Calculated properties

HSE06 predicts that interstitial O near the interface of amorphous Al2O3 on amorphous In3GaZn2O8 (1.5 Å into the amorphous Al2O3 from interface 2, bonded to 2 O at charge +2, bonded to 2 Al + 1 Ga at charge -2) (remark: one site in one model; its depth differs with its charge; this method missed its lab check) has a transition level above valence band of amorphous In3GaZn2O8 (+1/0) of 0.87 eV, a transition level below conduction band of amorphous In3GaZn2O8 (+1/0) of 1.39 eV, a transition level above valence band of amorphous Al2O3 (+1/0) of 1.31 eV and a transition level below conduction band of amorphous Al2O3 (+1/0) of 4.13 eV.